DFT results

- Fe<sub>2</sub>As<sub>2</sub>O<sub>7</sub> (space group P2<sub>1</sub>/c, monoclinic): PBEsol+DMFT largest lasting magnetic moment of any d shell in the paramagnetic regime 3.842 μB, largest instantaneous d-shell moment m<sub>inst</sub> 3.866 μB
- TiCo (space group Pm-3m), +2% biaxial strain in the (110) plane, other dimensions held: PBEsol+DMFT largest lasting magnetic moment of any d shell in the paramagnetic regime 0.461 μB, largest instantaneous d-shell moment m<sub>inst</sub> 1.625 μB, effective mass enhancement 1.660
- Ta<sub>4</sub>CrW<sub>3</sub>N<sub>4</sub> (space group I4mm, tetragonal), (001) biaxial strain, ε = +3%: PBEsol+DMFT largest lasting magnetic moment of any d shell in the paramagnetic regime 0.110 μB, largest instantaneous d-shell moment m<sub>inst</sub> 1.854 μB, effective mass enhancement 1.058
- MoMnFeZn (space group F-43m), on the lattice of MoMnFeAl: PBEsol+DMFT largest lasting magnetic moment of any d shell in the paramagnetic regime 0.958 μB, largest instantaneous d-shell moment m<sub>inst</sub> 2.171 μB, effective mass enhancement 1.780
- TiCo<sub>2</sub>PtAl<sub>2</sub> (space group Amm2, orthorhombic), at the lattice parameters of TiCo<sub>2</sub>NiAl<sub>2</sub>: PBEsol+DMFT largest lasting magnetic moment of any d shell in the paramagnetic regime 0.354 μB, largest instantaneous d-shell moment m<sub>inst</sub> 1.585 μB, effective mass enhancement 1.496
- YPd<sub>2</sub> (space group Fd-3m, cubic): PBEsol+DMFT largest lasting magnetic moment of any d shell in the paramagnetic regime 0.000 μB, largest instantaneous d-shell moment m<sub>inst</sub> 0.716 μB, effective mass enhancement 1.014
- In<sub>2</sub>CoNi<sub>9</sub> (space group P4/mmm, tetragonal): PBEsol+DMFT largest lasting magnetic moment of any d shell in the paramagnetic regime 1.398 μB, largest instantaneous d-shell moment m<sub>inst</sub> 1.802 μB, effective mass enhancement 2.572
- CoGe (space group P6/mmm): PBEsol+DMFT largest lasting magnetic moment of any d shell in the paramagnetic regime 0.110 μB, largest instantaneous d-shell moment m<sub>inst</sub> 1.371 μB, effective mass enhancement 1.276
- In4MnPd5 (space group P4/mmm): PBEsol+DMFT (remark: not the ground state) largest lasting magnetic moment of any d shell in the paramagnetic regime 3.932 μB, largest instantaneous d-shell moment m<sub>inst</sub> 4.005 μB
- Fe<sub>10</sub>CoNi (space group P-1, triclinic): PBEsol+DMFT largest lasting magnetic moment of any d shell in the paramagnetic regime 2.043 μB, largest instantaneous d-shell moment m<sub>inst</sub> 2.485 μB
- NbPt<sub>3</sub> (space group Pm-3m, cubic): PBEsol+DMFT largest lasting magnetic moment of any d shell in the paramagnetic regime 0.375 μB, largest instantaneous d-shell moment m<sub>inst</sub> 1.744 μB, effective mass enhancement 1.171
- A15 niobium-tin (space group Pm-3n, cubic), uniaxial strain ε = +0.8% along [001]: PBEsol+DMFT largest lasting magnetic moment of any d shell in the paramagnetic regime 0.164 μB, largest instantaneous d-shell moment m<sub>inst</sub> 1.749 μB, effective mass enhancement 1.129